{"formula": "Cs2TlMnCl6", "sg": "No. 225", "xc": "PBEsol+DMFT", "largest lasting magnetic moment of any d shell in the paramagnetic regime [μ_B]": 4.353, "largest equal-time local magnetic moment of any d shell [μ_B]": 4.437}
{"formula": "cobalt monotelluride", "sg": "No. 129", "case": "Cl_Te center, site fraction 1/16", "xc": "PBEsol+DMFT", "largest lasting magnetic moment of any d shell in the paramagnetic regime [μ_B]": 0.460, "largest equal-time local magnetic moment of any d shell [μ_B]": 1.494}
{"formula": "CaRhCoP2(1 0 0)", "sg": "No. 119", "case": "3.9 Å slab", "xc": "PBEsol+DMFT", "largest lasting magnetic moment of any d shell in the paramagnetic regime [μ_B]": 0.245, "largest equal-time local magnetic moment of any d shell [μ_B]": 1.371, "quasi-particle mass in units of the bare band mass": 1.247}
{"formula": "MnB4", "sg": "Pnnm", "case": "(010) surface, 8.0 Å film", "xc": "PBEsol+DMFT", "largest lasting magnetic moment of any d shell in the paramagnetic regime [μ_B]": 0.452, "largest equal-time local magnetic moment of any d shell [μ_B]": 1.942, "quasi-particle mass in units of the bare band mass": 1.556}
{"formula": "Co3CdN", "sg": "No. 221", "xc": "PBEsol+DMFT", "largest lasting magnetic moment of any d shell in the paramagnetic regime [μ_B]": 0.784, "largest equal-time local magnetic moment of any d shell [μ_B]": 1.545}
{"formula": "LaRhSn2", "sg": "No. 11", "xc": "PBEsol+DMFT", "largest lasting magnetic moment of any d shell in the paramagnetic regime [μ_B]": 0.049, "largest equal-time local magnetic moment of any d shell [μ_B]": 1.154, "quasi-particle mass in units of the bare band mass": 1.036}
{"formula": "MnGaAlO4", "sg": "No. 63", "xc": "PBEsol+DMFT", "remark": "not the ground state", "largest lasting magnetic moment of any d shell in the paramagnetic regime [μ_B]": 4.863, "largest equal-time local magnetic moment of any d shell [μ_B]": 4.876}
{"formula": "L12-ordered CoPt3", "case": "Nb_Co center, x_Nb = 25%", "xc": "PBEsol+DMFT", "largest lasting magnetic moment of any d shell in the paramagnetic regime [μ_B]": 1.747, "largest equal-time local magnetic moment of any d shell [μ_B]": 1.946}
{"formula": "Cr2InSe4", "sg": "I41/amd", "xc": "PBEsol+DMFT", "largest lasting magnetic moment of any d shell in the paramagnetic regime [μ_B]": 3.491, "largest equal-time local magnetic moment of any d shell [μ_B]": 3.680}
{"formula": "SrNi6P2", "sg": "P4/mmm", "xc": "PBEsol+DMFT", "largest lasting magnetic moment of any d shell in the paramagnetic regime [μ_B]": 0.445, "largest equal-time local magnetic moment of any d shell [μ_B]": 1.047}
{"formula": "Mg3Ni2PdGa3", "sg": "P-6", "xc": "PBEsol+DMFT", "largest lasting magnetic moment of any d shell in the paramagnetic regime [μ_B]": 0.096, "largest equal-time local magnetic moment of any d shell [μ_B]": 0.958, "quasi-particle mass in units of the bare band mass": 1.123}
{"formula": "cubic BaNbO3", "case": "Zn_Nb center, site fraction 1/8", "xc": "PBEsol+DMFT", "largest lasting magnetic moment of any d shell in the paramagnetic regime [μ_B]": 0.273, "largest equal-time local magnetic moment of any d shell [μ_B]": 1.461}
{"formula": "MnCoPt4Ni8", "sg": "No. 2", "xc": "PBEsol+DMFT", "largest lasting magnetic moment of any d shell in the paramagnetic regime [μ_B]": 3.697, "largest equal-time local magnetic moment of any d shell [μ_B]": 3.838}
{"formula": "V5B2P", "sg": "No. 140", "case": "P_V (q = 0) center (14-fold site), cell size N_atoms = 32", "xc": "PBEsol+DMFT", "largest lasting magnetic moment of any d shell in the paramagnetic regime [μ_B]": 0.108, "largest equal-time local magnetic moment of any d shell [μ_B]": 1.823}
{"formula": "Ti4CrCN4", "sg": "No. 166", "case": "V_C (q = 0) center, cell size N_atoms = 40", "xc": "PBEsol+DMFT", "remark": "doubtful: differences from other cells or methods may come from unequal k-meshes, smearings or other settings", "largest lasting magnetic moment of any d shell in the paramagnetic regime [μ_B]": 2.299, "largest equal-time local magnetic moment of any d shell [μ_B]": 2.681}
{"formula": "Hf2Ta3V2C7", "sg": "No. 160", "case": "P_C center (site 3 of 7), x_P = 14.3%", "xc": "PBEsol+DMFT", "largest lasting magnetic moment of any d shell in the paramagnetic regime [μ_B]": 0.341, "largest equal-time local magnetic moment of any d shell [μ_B]": 1.831}
{"formula": "CoCu2Al(11-20)", "sg": "No. 160", "case": "5.2 Å slab", "xc": "PBEsol+DMFT", "largest lasting magnetic moment of any d shell in the paramagnetic regime [μ_B]": 1.074, "largest equal-time local magnetic moment of any d shell [μ_B]": 1.624, "quasi-particle mass in units of the bare band mass": 2.420}
{"formula": "Fe8Co2Si", "sg": "No. 12", "xc": "PBEsol+DMFT", "largest lasting magnetic moment of any d shell in the paramagnetic regime [μ_B]": 2.050, "largest equal-time local magnetic moment of any d shell [μ_B]": 2.458}
{"formula": "MnF2", "sg": "Pbcn", "case": "neutral Mn vacancy, 24-atom cell", "xc": "PBEsol+DMFT", "largest lasting magnetic moment of any d shell in the paramagnetic regime [μ_B]": 4.921, "largest equal-time local magnetic moment of any d shell [μ_B]": 4.929}
{"formula": "Nb4WAl", "sg": "No. 12", "xc": "PBEsol+DMFT", "largest lasting magnetic moment of any d shell in the paramagnetic regime [μ_B]": 0.138, "largest equal-time local magnetic moment of any d shell [μ_B]": 1.742, "quasi-particle mass in units of the bare band mass": 1.105}
{"formula": "TiVWMn(1 1 0)", "sg": "No. 216", "case": "4.2 Å slab", "xc": "PBEsol+DMFT", "largest lasting magnetic moment of any d shell in the paramagnetic regime [μ_B]": 0.704, "largest equal-time local magnetic moment of any d shell [μ_B]": 2.047, "quasi-particle mass in units of the bare band mass": 1.454}
{"formula": "LaCr4Se8", "sg": "No. 166", "xc": "PBEsol+DMFT", "largest lasting magnetic moment of any d shell in the paramagnetic regime [μ_B]": 3.097, "largest equal-time local magnetic moment of any d shell [μ_B]": 3.340}
{"formula": "Co5Ge", "sg": "No. 65", "case": "O_i (q = 0) center, cell size N_atoms = 36", "xc": "PBEsol+DMFT", "largest lasting magnetic moment of any d shell in the paramagnetic regime [μ_B]": 1.036, "largest equal-time local magnetic moment of any d shell [μ_B]": 1.699}
{"formula": "Pd3Au12In", "sg": "P4/mmm", "xc": "PBEsol+DMFT", "largest lasting magnetic moment of any d shell in the paramagnetic regime [μ_B]": 0.015, "largest equal-time local magnetic moment of any d shell [μ_B]": 0.614}
{"formula": "CrMnAl(1 0 0)", "sg": "No. 107", "case": "7.1 Å slab", "xc": "PBEsol+DMFT", "largest lasting magnetic moment of any d shell in the paramagnetic regime [μ_B]": 3.715, "largest equal-time local magnetic moment of any d shell [μ_B]": 3.929}
{"formula": "Co3Pd2Ni3", "sg": "P3m1", "case": "Fe substituting for Ni (site 2 of 3), 16.7% Fe", "xc": "PBEsol+DMFT", "largest lasting magnetic moment of any d shell in the paramagnetic regime [μ_B]": 2.206, "largest equal-time local magnetic moment of any d shell [μ_B]": 2.589}
{"formula": "TiZnIn2", "sg": "No. 123", "xc": "PBEsol+DMFT", "largest lasting magnetic moment of any d shell in the paramagnetic regime [μ_B]": 0.151, "largest equal-time local magnetic moment of any d shell [μ_B]": 1.708}
{"formula": "VSiO3(0 0 1)", "sg": "No. 15", "case": "9.9 Å slab", "xc": "PBEsol+DMFT", "remark": "not the ground state", "largest lasting magnetic moment of any d shell in the paramagnetic regime [μ_B]": 2.956, "largest equal-time local magnetic moment of any d shell [μ_B]": 3.020}
{"formula": "ZrW2CrMo2N6", "sg": "No. 149", "xc": "PBEsol+DMFT", "largest lasting magnetic moment of any d shell in the paramagnetic regime [μ_B]": 0.567, "largest equal-time local magnetic moment of any d shell [μ_B]": 1.917, "quasi-particle mass in units of the bare band mass": 1.245}
{"formula": "Pb2TaRuO6", "sg": "R-3", "case": "(11-20) surface, 11.3 Å film", "xc": "PBEsol+DMFT", "largest lasting magnetic moment of any d shell in the paramagnetic regime [μ_B]": 0.887, "largest equal-time local magnetic moment of any d shell [μ_B]": 1.389}
{"formula": "PdPt2NiGe2", "sg": "No. 156", "xc": "PBEsol+DMFT", "largest lasting magnetic moment of any d shell in the paramagnetic regime [μ_B]": 0.050, "largest equal-time local magnetic moment of any d shell [μ_B]": 0.964, "quasi-particle mass in units of the bare band mass": 1.113}
{"formula": "MoVPt2Se8", "sg": "P2", "case": "sheet, 2 layers", "xc": "PBEsol+DMFT", "largest lasting magnetic moment of any d shell in the paramagnetic regime [μ_B]": 0.468, "largest equal-time local magnetic moment of any d shell [μ_B]": 1.809, "quasi-particle mass in units of the bare band mass": 1.535}